Relaxed structures from a DFT study of Sn (I41/amd); white-tin-type structure, in shear on (010) along [001]

They can include metastable forms, forms that only their symmetry keeps from distorting, and reference structures, such as a clean host or a free molecule. Many lattices were held, and may come from another functional.

The crystal (Sn), relaxed in r2SCAN with the lattice free:
{"group": "I4_1/amd", "origin": 2, "cell": {"a": 5.887, "c": 3.192}, "sites": [["Sn", "4a", 0, 0.25, 0.875]]}

The crystal (Sn), relaxed in r2SCAN with its shear strain held at 1.4% and its other strains free:
{"group": "C2/m", "cell": {"a": 6.658, "b": 5.887, "c": 3.191, "beta": 117.83}, "sites": [["Sn", "4i", 0.2495, 0, 0.3746]]}

The crystal (Sn), relaxed in r2SCAN with its shear strain held at 3.5% and its other strains free:
{"group": "C2/m", "cell": {"a": 6.603, "b": 5.888, "c": 3.191, "beta": 116.88}, "sites": [["Sn", "4i", 0.2486, 0, 0.3739]]}

The crystal (Sn), relaxed in r2SCAN with its shear strain held at 5.25% and its other strains free:
{"group": "C2/m", "cell": {"a": 6.545, "b": 5.905, "c": 3.191, "beta": 116.12}, "sites": [["Sn", "4i", 0.2476, 0, 0.3792]]}

The crystal (Sn), relaxed in r2SCAN with its shear strain held at 10.5% and its other strains free:
{"group": "C2/m", "cell": {"a": 6.306, "b": 6.043, "c": 3.204, "beta": 114.21}, "sites": [["Sn", "4i", 0.2419, 0, 0.4386]]}

The crystal (Sn), relaxed in r2SCAN with its shear strain held at 6.12% and its other strains free:
{"group": "C2/m", "cell": {"a": 6.511, "b": 5.92, "c": 3.192, "beta": 115.78}, "sites": [["Sn", "4i", 0.247, 0, 0.3847]]}

The crystal (Sn), relaxed in r2SCAN with its shear strain held at 8.75% and its other strains free:
{"group": "C2/m", "cell": {"a": 6.353, "b": 6.02, "c": 3.207, "beta": 115.07}, "sites": [["Sn", "4i", 0.2431, 0, 0.4278]]}

The crystal (Sn), relaxed in r2SCAN with its shear strain held at 7.88% and its other strains free:
{"group": "C2/m", "cell": {"a": 6.427, "b": 5.966, "c": 3.197, "beta": 115.16}, "sites": [["Sn", "4i", 0.2451, 0, 0.4023]]}

The crystal (Sn), relaxed in r2SCAN with its shear strain held at 7.44% and its other strains free:
{"group": "C2/m", "cell": {"a": 6.453, "b": 5.95, "c": 3.194, "beta": 115.29}, "sites": [["Sn", "4i", 0.2458, 0, 0.3959]]}

The crystal (Sn), relaxed in r2SCAN with its shear strain held at 7% and its other strains free:
{"group": "C2/m", "cell": {"a": 6.474, "b": 5.939, "c": 3.193, "beta": 115.43}, "sites": [["Sn", "4i", 0.2463, 0, 0.3915]]}

The crystal (Sn), relaxed in PBEsol with the lattice free:
{"group": "I4_1/amd", "origin": 2, "cell": {"a": 5.835, "c": 3.154}, "sites": [["Sn", "4b", 0, 0.25, 0.375]]}

The crystal (Sn), relaxed in PBEsol with its shear strain held at 1.4% and its other strains free:
{"group": "C2/m", "cell": {"a": 6.595, "b": 5.835, "c": 3.154, "beta": 117.76}, "sites": [["Sn", "4i", 0.2494, 0, 0.3744]]}

The crystal (Sn), relaxed in PBEsol with its shear strain held at 3.5% and its other strains free:
{"group": "C2/m", "cell": {"a": 6.541, "b": 5.835, "c": 3.154, "beta": 116.81}, "sites": [["Sn", "4i", 0.2485, 0, 0.3734]]}

The crystal (Sn), relaxed in PBEsol with its shear strain held at 10.5% and its other strains free:
{"group": "C2/m", "cell": {"a": 6.227, "b": 6.011, "c": 3.167, "beta": 114.22}, "sites": [["Sn", "4i", 0.2443, 0, 0.456]]}

The crystal (Sn), relaxed in PBEsol with its shear strain held at 5.25% and its other strains free:
{"group": "C2/m", "cell": {"a": 6.498, "b": 5.835, "c": 3.155, "beta": 116.0}, "sites": [["Sn", "4i", 0.2477, 0, 0.3727]]}

The crystal (Sn), relaxed in PBEsol with its shear strain held at 6.12% and its other strains free:
{"group": "C2/m", "cell": {"a": 6.477, "b": 5.836, "c": 3.155, "beta": 115.59}, "sites": [["Sn", "4i", 0.2473, 0, 0.3725]]}

The crystal (Sn), relaxed in PBEsol with its shear strain held at 8.75% and its other strains free:
{"group": "C2/m", "cell": {"a": 6.245, "b": 6.02, "c": 3.174, "beta": 115.24}, "sites": [["Sn", "4i", 0.2461, 0, 0.4691]]}

The crystal (Sn), relaxed in PBEsol with its shear strain held at 7.88% and its other strains free:
{"group": "C2/m", "cell": {"a": 6.257, "b": 6.02, "c": 3.178, "beta": 115.75}, "sites": [["Sn", "4i", 0.2468, 0, 0.473]]}

The crystal (Sn), relaxed in PBEsol with its shear strain held at 7.44% and its other strains free:
{"group": "C2/m", "cell": {"a": 6.417, "b": 5.87, "c": 3.156, "beta": 115.09}, "sites": [["Sn", "4i", 0.2462, 0, 0.3845]]}

The crystal (Sn), relaxed in PBEsol with its shear strain held at 7% and its other strains free:
{"group": "C2/m", "cell": {"a": 6.434, "b": 5.863, "c": 3.156, "beta": 115.28}, "sites": [["Sn", "4i", 0.2465, 0, 0.3822]]}

The crystal (Sn), relaxed in RPBE with the lattice free:
{"group": "I4_1/amd", "origin": 2, "cell": {"a": 6.002, "c": 3.248}, "sites": [["Sn", "4b", 0, 0.25, 0.375]]}

The crystal (Sn), relaxed in RPBE with its shear strain held at 1.4% and its other strains free:
{"group": "C2/m", "cell": {"a": 6.785, "b": 6.002, "c": 3.249, "beta": 117.8}, "sites": [["Sn", "4i", 0.2493, 0, 0.3743]]}

The crystal (Sn), relaxed in RPBE with its shear strain held at 3.5% and its other strains free:
{"group": "C2/m", "cell": {"a": 6.728, "b": 6.002, "c": 3.249, "beta": 116.85}, "sites": [["Sn", "4i", 0.2483, 0, 0.3733]]}

The crystal (Sn), relaxed in RPBE with its shear strain held at 7% and its other strains free:
{"group": "C2/m", "cell": {"a": 6.45, "b": 6.199, "c": 3.277, "beta": 116.29}, "sites": [["Sn", "4i", 0.2452, 0, 0.4664]]}

The crystal (Sn), relaxed in RPBE with its shear strain held at 5.25% and its other strains free:
{"group": "C2/m", "cell": {"a": 6.468, "b": 6.213, "c": 3.285, "beta": 117.34}, "sites": [["Sn", "4i", 0.2499, 0, 0.4991]]}

The crystal (Sn), relaxed in RPBE with its shear strain held at 4.81% and its other strains free:
{"group": "C2/m", "cell": {"a": 6.48, "b": 6.208, "c": 3.288, "beta": 117.57}, "sites": [["Sn", "4i", 0.2472, 0, 0.4803]]}

The crystal (Sn), relaxed in RPBE with its shear strain held at 4.37% and its other strains free:
{"group": "C2/m", "cell": {"a": 6.684, "b": 6.028, "c": 3.251, "beta": 116.56}, "sites": [["Sn", "4i", 0.2476, 0, 0.3827]]}
